crystal & space group & system & method & result \\
\hline
monoclinic ordered TiGe0.5Si1.5 & C2 & (100) facet, 4.2 Å thin film & PBEsol & density of states within about 0.2 eV of the Fermi level 0.650 states/eV per atom \\
MgCd3Zn4O8 & P3m1 & Ni substituting for Zn (site 2 of 2), 12.5% Ni & PBE & net spin moment of the cell 2.062 μB; largest spin moment on one atom 1.611 μB \\
orthorhombic ordered Sn0.5Ge0.5N & Ima2 & - & HSE06+D3(BJ) & calculated smallest direct gap 2.053 eV \\
rhombohedral ordered GeS0.5Te0.5 & R3m & N_S, doped with 14.3% nitrogen & rev-vdW-DF2 & lattice constant a 3.973 Å; lattice constant c 20.64 Å; mean distance from the doped site to its 3 nearest neighbours 1.972 Å; change in volume per atom -1.404 % \\
orthorhombic ordered InBr0.5I0.5 & Amm2 & (010) facet, 9.3 Å thin film & HSE06 & calculated smallest direct gap 1.861 eV \\
orthorhombic Fe2CoNi & Pmm2 & Pt_Ni (next to 3 Co, 8 Fe and 1 Ni), 1 out of 6 & PET-OMat-S (machine-learned potential) & substitution energy -0.29 eV \\
Co4GeSi3 & Pm & - & LDA & density of states within about 0.4 eV of the Fermi level 0.571 states/eV per atom; largest spin moment on one atom 0.000 μB \\
ScInSi2O7 & C2 & N substituting for O (site 3 of 4), 1 in 21 & PBE & net spin moment of the cell 1 μB; largest spin moment on one atom 0.768 μB \\